Calculated properties

HfO2 (Pca21), Ti on Hf's site, charge -2, spin 1, about C1 symmetry, nucleus: Ti with 7 O at 2.15 to 2.40 Å, part of the defect and with the most spin | DD-PBE0 on HSE06 geometries (remark: transition-metal guests' couplings missed their lab check; the electron may be partly the host's own; the orbital term is left out, and may be large) | axial ⁴⁷Ti hyperfine coupling b (A∥ = a + 2b): -1.87 MHz